| Compound | Case | Theory | Remark | Isotropic hyperfine parameter a for ²⁷Al [MHz] | ²⁷Al dipolar hyperfine coupling b (A_∥ = a_iso + 2b) [MHz] |
|---|---|---|---|---|---|
| AlN | Be substituting for Al adjacent to Ge substituting for Al (BeAl–GeAl), charge -1, spin 1/2, about Cs symmetry, nucleus: Al with 4 N at 1.89 to 1.91 Å, 2.94 Å from the atom with the most spin, mean of 2 alike, the higher in isotropic coupling's size of 2 such | HSE06 hybrid DFT | this charge is never the stable one; the isotropic part lacks core polarization | -9.83 | 1.86 |